Computed values

| crystal | space group | case | method | result |
|---|---|---|---|---|
| Ti2TaZn6 | P6/mmm, no. 191 | magnesium-on-zinc substitution (MgZn), 1 out of 18 | BEEF-vdW | density of states N(E) averaged over approximately E_F ± 0.4 eV 0.715 states/eV per atom |
| Sr3LiPd3 | Cmcm, no. 63 | - | r2SCAN | cell volume per atom 25.4 Å^3/atom |
| Ni2SeTe2 | P-1, no. 2 | (010) slab, thickness t = 10.6 Å | r2SCAN | density of states N(E) averaged over approximately E_F ± 0.2 eV 0.693 states/eV per atom |
| Rb2GeCl4Br2 | I4/mmm | Te substituting for Cl, 1 in 16 | vdW-DF2 | total spin moment m_s of the cell 1.001 Bohr magnetons; highest spin magnetic moment among all atomic sites 0.388 Bohr magnetons |